Simulation summary

- orthorhombic Si4ON4H2 (Cmc2_1): r2SCAN+D4 ρ 2.43 g/cc, decomposition energy ΔE_d (compound minus competing phases) 12 meV atom⁻¹
- monoclinic EuZn7V16O48 (C2/m): DFT (r2SCAN) ρ 4.49 g/cc, decomposition energy ΔE_d (compound minus competing phases) 13 meV atom⁻¹, cohesive energy (E_coh) 5.49 eV per atom
- rhombohedral TmLu3Al8 (R3m): DFT (PBEsol) ρ 6.65 g/cc, decomposition energy ΔE_d (compound minus competing phases) 1 meV atom⁻¹, electronic DOS g(E_F) 0.65 per eV per atom
- monoclinic Cu2HgSiSe3S (Cm): r2SCAN+rVV10 ρ 6.08 g/cc, decomposition energy ΔE_d (compound minus competing phases) 11 meV atom⁻¹, cohesive energy (E_coh) 3.50 eV per atom
- orthorhombic CsSc3HfGeN3 (Cmcm): DFT (PBEsol) ρ 5.81 g/cc, decomposition energy ΔE_d (compound minus competing phases) 162 meV atom⁻¹, electronic DOS g(E_F) 0.39 per eV per atom
- cubic LiTb4Ni (F-43m): DFT (r2SCAN) ρ 7.50 g/cc, electronic DOS g(E_F) 0.91 per eV per atom
- monoclinic CsMgSiTe3 (C2/m): r2SCAN+rVV10 ρ 4.38 g/cc, decomposition energy ΔE_d (compound minus competing phases) 5 meV atom⁻¹, cohesive energy (E_coh) 3.28 eV per atom
- triclinic PbHg30Be8TcSe40 (P1): r2SCAN+rVV10 ρ 7.61 g/cc, decomposition energy ΔE_d (compound minus competing phases) 75 meV atom⁻¹, cohesive energy (E_coh) 2.48 eV per atom